Q: What does r²SCAN+rVV10 with HSE06 band edges give for In(101) on Si-ended La2SiO5(010) (X1 oxyorthosilicate structure)?
A: The barrier height ΦBn is 1.94 eV.